Computed values

| Formula | Space group | System | measured | Method | Result |
|---|---|---|---|---|---|
| MoW2O9 | P4/mmm | - | - | r2SCAN meta-GGA | lattice constant a 3.803 Å; lattice constant c 11.41 Å; density 6.114 g/cm³; mean distance to the nearest neighbour 1.900 Å; shortest distance from W to its first shell of neighbours 1.902 Å; longest distance from W to its first shell of neighbours 1.905 Å |
| HfTiSiGe | Pmm2 | at 2 GPa | - | DFT (PBE) | lattice constant a 3.793 Å; lattice constant b 7.501 Å; lattice constant c 4.694 Å; density 8.134 g/cm³; mean distance to the nearest neighbour 2.637 Å; shortest distance from Hf to its first shell of neighbours 2.735 Å |
| HfTiCrN3 | Imm2 | -1% isotropic strain within the (001) plane | - | DFT (PBEsol) | lattice constant a 3.008 Å; lattice constant b 4.274 Å; lattice constant c 9.078 Å; density 9.117 g/cm³; mean distance to the nearest neighbour 2.077 Å; shortest distance from Hf to its first shell of neighbours 2.137 Å |
| SnPd | Pnma | +2% isotropic strain within the (100) plane | SnPd (oP8, Pnma): a = 6.13 Å (on the paper's own axes) | r2SCAN meta-GGA | lattice constant a 6.000 Å; lattice constant b 3.996 Å; lattice constant c 6.605 Å; density 9.442 g/cm³; mean distance to the nearest neighbour 2.671 Å; shortest distance from Pd to its first shell of neighbours 2.671 Å |